Compound, Space group, Case, Method, Remark, Result
Mg3Y3AgCuZn, P3, -, LDA, -, density of states within about 0.4 eV of the Fermi level 0.841 states/eV per atom
UPS, P4/nmm, "point defect Br_S, doped with 25% bromine", vdW-DF-cx+SOC, -, "density of states within about 0.4 eV of the Fermi level 1.656 states/eV per atom; net spin moment of the cell 6.145 μB; largest spin moment on one atom 1.540 μB; largest orbital moment on one atom, in size 2.058 μB"
CoPt, R3m, "point defect Ni_Co (site 3 of 4), doped with 25% nickel", WC, -, density of states within about 0.4 eV of the Fermi level 1.196 states/eV per atom; spin polarisation near the Fermi level -50.89 %; net spin moment of the cell 7.185 μB; largest spin moment on one atom 1.897 μB
La8Ge3Se5, R-3m, "point defect P_Se (site 1 of 3), sublattice concentration 1/10", PBEsol, -, density of states within about 0.4 eV of the Fermi level 0.325 states/eV per atom
In3Ga3N5As, Cm, "point defect C_N (site 4 of 5), sublattice concentration 1/15", LDA, -, density of states within about 0.4 eV of the Fermi level 0.043 states/eV per atom
D022 NbPd3, -, "point defect Ge_Nb, sublattice concentration 1/9", HSE06, -, density of states within about 0.4 eV of the Fermi level 0.340 states/eV per atom
MgScZr, P4/nmm, "neutral Zr-on-Sc antisite, 24-atom cell", OFR2, -, density of states within about 0.4 eV of the Fermi level 0.955 states/eV per atom
Ti2Pt2NiCuZn2, P-4m2, "neutral point defect V_Zn, 32-atom supercell", r²SCAN, doubtful, density of states within about 0.4 eV of the Fermi level 0.696 states/eV per atom
In5AlN4As2, P3m1, -, BEEF-vdW, -, density of states within about 0.4 eV of the Fermi level 0.156 states/eV per atom
B2 PdIn, -, -, HSE06, -, density of states within about 0.4 eV of the Fermi level 0.274 states/eV per atom
NbPd9Ag2, P4/mmm, -, r²SCAN, -, density of states within about 0.4 eV of the Fermi level 0.758 states/eV per atom
Ru2CoAl3, P4/mmm, -, PBEsol, -, density of states within about 0.4 eV of the Fermi level 0.686 states/eV per atom
Ta3W2Mo, P4/mmm, -, r²SCAN, -, density of states within about 0.4 eV of the Fermi level 0.745 states/eV per atom
Ca4Ir, Pm-3m, "neutral Ca vacancy (2-fold site), 40-atom cell", mBEEF, -, density of states within about 0.4 eV of the Fermi level 0.609 states/eV per atom
TiIrAl3, Pm-3m, -, v2-sregTM, -, density of states within about 0.4 eV of the Fermi level 0.744 states/eV per atom; spin polarisation near the Fermi level 31.64 %; largest spin moment on one atom 0.589 μB
ScAl2B6, P6/mmm, -, HLE17, -, density of states within about 0.4 eV of the Fermi level 0.162 states/eV per atom
CuGeAsTe, R3m, "point defect Sn_As, sublattice concentration 1/7", r²SCAN, -, density of states within about 0.4 eV of the Fermi level 0.253 states/eV per atom
Nb2WVS8, Pmm2, "neutral point defect v_S (site 3 of 4), 24-atom supercell", LDA, -, density of states within about 0.4 eV of the Fermi level 0.594 states/eV per atom
Zr5CoSb3, P63/mcm, "point defect Ta_Zr (17-fold site), sublattice concentration 1/20", LDA, -, density of states within about 0.4 eV of the Fermi level 0.713 states/eV per atom
YIrBi, P31m, "neutral point defect V_Ir (next to 3 Bi and 6 Y), 27-atom supercell", HSE06, -, density of states within about 0.4 eV of the Fermi level 0.333 states/eV per atom
ScAgAl, P-62c, -, HISS, -, density of states within about 0.4 eV of the Fermi level 0.270 states/eV per atom
Ta2Sn3S2Se8, P3m1, -, HSE12s, -, density of states within about 0.4 eV of the Fermi level 0.269 states/eV per atom
InBi, P4/nmm, "S substituting for Bi, 1 in 16", r²SCAN, doubtful: it relaxed to a cell whose proportions differ from the given one's by over 8%, density of states within about 0.4 eV of the Fermi level 0.282 states/eV per atom
Ca3Pd2Ag7, R-3m, "point defect Co_Pd, doped with 25% cobalt", r²SCAN, "doubtful: the cells may be in different spin or electronic states, so their differences needn't come from the stated change", density of states within about 0.4 eV of the Fermi level 0.470 states/eV per atom; spin polarisation near the Fermi level -15.12 %; net spin moment of the cell 1.81 μB; largest spin moment on one atom 2.006 μB